Calculated properties

Task: estimate the DFT (r2SCAN) result for monoclinic GdLa15O24(110) (C2, #5) (O termination above LaO, from the bulk band edges).
Answer: ionization energy 4.5 eV

Q: What does hybrid DFT (HSE06) give for tetragonal InCuSiTe4(110) (I-4, #82) (CuInTe2 termination above Te, from the bulk band edges)?
A: The ionization energy is 5.9 eV.

Q: What does hybrid DFT (HSE06) give for triclinic CrHgPb2O6(010) (P-1, #2) (O termination above O and CrO, from the bulk band edges)?
A: The ionization energy is 6.8 eV.

Q: What does hybrid DFT (HSE06) give for monoclinic GaZnAgS3(010) (Cm, #8) (GaZnAgS3 termination above GaZnAgS3, from the bulk band edges)?
A: The ionization energy is 6.1 eV.

Q: What does hybrid DFT (HSE06) give for monoclinic CH3CoNa3O7P2(110) (P21/m, #11) (H termination above NaO (out of NaHO2) and O, from the bulk band edges)?
A: The ionization energy is 5.2 eV.

Q: What does hybrid DFT (HSE06) give for monoclinic Ag2TeO4(001) (C2/c, #15) (a half layer of Ag termination above O, from the bulk band edges)?
A: The ionization energy is 6.6 eV.

Q: What does DFT (r2SCAN) give for tetragonal Zn2LaPN4(102) (I-42m, #121) (N termination above N and LaZn2P, from the bulk band edges)?
A: The ionization energy is 4.3 eV.

Q: What does DFT (r2SCAN) give for orthorhombic CaSr3O4(221) (Cmmm, #65) (Sr2O2 termination above SrCaO2, from the bulk band edges)?
A: The ionization energy is 3.9 eV.

Task: estimate the r2SCAN+U result for monoclinic MnNa2GeO4(011) (Pc, #7) (a half layer of Na termination above O, from the bulk band edges).
Answer: ionization energy 5.1 eV

Q: What does DFT (r2SCAN) give for tetragonal Cu2SrO4(110) (I41/a, #88) (a half layer of Sr termination above O, from the bulk band edges)?
A: The ionization energy is 5.5 eV.

Task: estimate the r2SCAN+rVV10 result for tetragonal BiF5(210) (I4/m, #87) (2 F (out of BiF5) termination above BiF3 (out of BiF5) and BiF5, from the bulk band edges).
Answer: ionization energy 11.1 eV

Q: What does r2SCAN+U+rVV10 give for monoclinic VF4(31-1) (P21/c, #14) (F (out of V2F2) termination above 2 F, F, V2F (out of V2F2) and F, from the bulk band edges)?
A: The ionization energy is 9.0 eV.

Task: estimate the hybrid DFT (HSE06) result for the (10-11) surface of YAB (YAl3(BO3)4) (R32) (ending in O over O and B, from the bulk band edges).
Answer: ionization energy 8.6 eV

Task: estimate the hybrid DFT (HSE06) result for triclinic Li2Ag4P6O18·2H2O(100) (P-1, #2) (AgO2 termination above H, from the bulk band edges).
Answer: ionization energy 7.0 eV

Task: estimate the DFT (r2SCAN) result for orthorhombic V2Pt3S8(100) (Pbam, #55) (S termination above Pt, S, S, V and S, from the bulk band edges).
Answer: ionization energy 5.4 eV

Task: estimate the hybrid DFT (HSE06) result for tetragonal In3Cu3SiSe8(102) (P-4, #81) (Se termination above Cu and In2Se3, from the bulk band edges).
Answer: ionization energy 6.1 eV

Q: What does r2SCAN+rVV10 give for monoclinic Ag3SbSe2S2(100) (C2, #5) (Ag termination above Se, from the bulk band edges)?
A: The ionization energy is 5.5 eV.

Q: What does hybrid DFT (HSE06) give for orthorhombic CuLi2O2(103) (Immm, #71) (Li termination above O, from the bulk band edges)?
A: The ionization energy is 5.3 eV.

Q: What does DFT (r2SCAN) give for the (100) surface of Lu2SiO5 (P21/c) (ending in O over LuO, from the bulk band edges)?
A: The ionization energy is 6.5 eV.

Q: What does hybrid DFT (HSE06) give for orthorhombic Cd2MgSe2S(110) (Cmc21, #36) (CdSe termination above CdSe, from the bulk band edges)?
A: The ionization energy is 6.7 eV.

Task: estimate the hybrid DFT (HSE06) result for the (001) surface of MgHgZn2S4 (I-42m) (ending in half a plane of Zn over 2 S, from the bulk band edges).
Answer: ionization energy 6.4 eV

Q: What does DFT (r2SCAN) give for argyrodite Ag7PS6(100) (AgS (out of Ag2S) termination above Ag (out of Ag2S), Ag, Ag, 4 S, Ag, S, Ag, Ag, 2 P, Ag, Ag, S, Ag, 4 S, Ag, Ag, Ag2S and Ag2S, from the bulk band edges)?
A: The ionization energy is 5.8 eV.

Q: What does hybrid DFT (HSE06) give for cubic AlGa7P8(100) (F-43m, #216) (a half layer of Ga termination above 4 P, from the bulk band edges)?
A: The ionization energy is 5.3 eV.

Task: estimate the hybrid DFT (HSE06) result for trigonal Ca2BaTe3(10-10) (P-3m1, #164) (Ca (out of CaTe) termination above Te (out of CaTe) and BaTe, from the bulk band edges).
Answer: ionization energy 3.6 eV